Computed values

compound, case, functional, remark, result
amorphous SiO2 with 4.1 OH per nm², "reaction C8H18O3P* + H2O → OctPO3H2 + OH* at a full inhibitor layer of octylphosphonic acid (bound by OctPO3H2 + OH* → PC8H18O3* + H2O; 4.1 per nm²), 1.45 nm² cell", ωB97M-V//r²SCAN+rVV10, r2SCAN+rVV10 missed its lab check on layers' densities and losses; one patch of a glass that a learned potential made; the reference surface relaxed to a lower form; the slab has a lower form, reaction energy (from the separated reactants to the adsorbed products) -0.30 eV; reaction energy (from the separated reactants to the separated products) 1.33 eV; desorption energy of the gaseous product 1.64 eV
bare TiN(100) surface, "reaction InMe3 → InMe2* + Me* (InMe3 = trimethylindium) at a full inhibitor layer of butanethiol (bound by BuSH → C4H9S* + ½ H2; 5.6 per nm²), less one molecule per cell,, 1.78 nm² cell", optB88-vdW//r²SCAN+rVV10, "not checked against measurements; from a constrained structure, not a true saddle; the inhibitors move aside, over an unknown barrier; the reference layer relaxed to a lower form; the top may be a constrained point on the way into the layer", "transition-state energy (relative to the separated reactants) 0.48 eV; shift of the transition-state energy by the inhibitor (inhibited less uninhibited surface, each at its best site) 1.15 eV"
amorphous HfO2 with 6.7 F per nm², "reaction F* + HfCl4 → Cl* + HfFCl3 at a full inhibitor layer of aniline (bound by aniline → aniline*; 3.3 per nm²), less one molecule per cell,, 1.19 nm² cell, gas at 10 Pa", transition-state theory on r²SCAN+rVV10, not checked against measurements; one patch of a glass that a learned potential made; the slab has a lower form; with estimated vibrations, log10 of the rate constant of desorption of the gaseous product in s⁻¹ (250 °C) -1.9; log10 of the reaction probability per collision (250 °C) 0.0
bare Ru(0001), "tricarbonyl(trimethylenemethane)ruthenium adsorbed on a full inhibitor layer of (3-aminopropyl)triethoxysilane (bound by APTES → SiC9H22NO3* + ½ H2; 1.3 per nm²), 1.57 nm² cell", r²SCAN+rVV10, it binds more strongly between the inhibitors, shortest distance from the molecule's O to an inhibitor's H 2.55 Å; height of the precursor's Ru above the undisturbed layer's top heavy atom -0.2 Å; net Bader charge of the adsorbed molecule -0.04 e
bare W(110), "tetrakis(dimethylamido)hafnium adsorbed on a full inhibitor layer of benzenethiol (bound by PhSH → C6H5S* + ½ H2; 2.0 per nm²), less one molecule per cell,, 1.48 nm² cell", transition-state theory on r²SCAN+rVV10, not checked against measurements; with estimated vibrations, Arrhenius activation energy of molecular desorption (250 °C) 2.41 eV; log10 of the prefactor of molecular desorption in s⁻¹ (250 °C) 23.7; log10 of the rate constant of molecular desorption in s⁻¹ (150 °C) -5.1; log10 of the rate constant of molecular desorption in s⁻¹ (250 °C) 0.5; log10 of the rate constant of molecular desorption in s⁻¹ (350 °C) 4.2
clean (111) facet of Cu, "reaction [C5H7O2]* + HfCp2Me2 → Me* + [C5H7O2]Hf(C5H5)2Me* (HfCp2Me2 = bis(cyclopentadienyl)dimethylhafnium) at a full inhibitor layer of acetylacetone (enol) (bound by Hacac → C5H7O2* + ½ H2; 2.7 per nm²), 1.48 nm² cell", optB88-vdW//r²SCAN+rVV10, not checked against measurements, reaction energy (from the separated reactants to the adsorbed products) -1.30 eV
"amorphous Si3N4 film surface with NH2 and NH site densities of 4.3 and 4.3 nm⁻², respectively", "Mo(CO)6 adsorbed on a full inhibitor layer of octylphosphonic acid (bound by OctPO3H2 + NH2* → PC8H18O3* + NH3; 4.3 per nm²), 1.16 nm² cell, gas at 10 Pa", transition-state theory on HSE06-D3(BJ)//r²SCAN+rVV10, not checked against measurements; one patch of a glass that a learned potential made; the slab has a lower form; with estimated vibrations, "log10 of the equilibrium fractional coverage by the intact molecule, ignoring reactions (250 °C) -8.4"